Computed values

Compound; Space group; System; Method; Remark; Result
yttrium aluminum garnet (Y₃Al₅O₁₂); -; Al-site Co, on the 16a site with 6 O neighbours at a mean 1.92 Å; DD-RSH-CAM; this charge state isn't settled; "d_min(Co–O), q = +4 1.83 Å; off-center displacement of Co (charge state +4) 0.26 Å; d_min(Co–O), q = -1 2.09 Å; off-center displacement of Co (charge state -1) 0.00 Å"
ferroelectric LiTaO3; R3c; interstitial Co; HSE; this charge state isn't settled; d_min(Co–O), q = +7 1.85 Å
α-TeO2; P41212; interstitial Co; r²SCAN; this charge state isn't settled; "d_min(Co–O), q = +4 1.75 Å; d_min(Co–O), q = +3 1.86 Å; d_min(Co–O), q = +2 1.96 Å; d_min(Co–O), q = 0 1.92 Å; d_min(Co–O), q = -2 1.98 Å; d_min(Co–O), q = -3 1.90 Å"
rhombohedral ordered PbZr₀.₅Ti₀.₅O₃; #160; Zr-site Co; HSE; this charge state isn't settled; "d_min(Co–O), q = +4 1.79 Å; off-center displacement of Co (charge state +4) 0.22 Å; d_min(Co–O), q = -1 1.86 Å; off-center displacement of Co (charge state -1) 0.13 Å; d_min(Co–O), q = -2 2.03 Å; off-center displacement of Co (charge state -2) 0.11 Å"
rhombohedral ZnInGaO₄; #160; Co interstitial; DD-RSH-CAM; "the guest may have taken a host atom's site; this charge state isn't settled"; d_min(Co–O), q = +4 1.76 Å
cubic Y₂O₃; -; Co interstitial; DD-RSH-CAM; -; "d_min(Co–O), q = +5 1.81 Å; d_min(Co–O), q = +4 1.88 Å; d_min(Co–O), q = +3 1.90 Å; d_min(Co–O), q = +2 1.93 Å; d_min(Co–O), q = +1 2.25 Å; d_min(Co–O), q = 0 1.96 Å"
bixbyite Sc₂O₃; -; Sc-site Co, on the 8a site with 6 O neighbours at a mean 2.12 Å; HSE; -; "d_min(Co–O), q = 0 2.05 Å; off-center displacement of Co (charge state 0) 0.00 Å; d_min(Co–O), q = -1 2.16 Å; off-center displacement of Co (charge state -1) 0.00 Å; d_min(Co–O), q = -2 2.27 Å; off-center displacement of Co (charge state -2) 0.01 Å"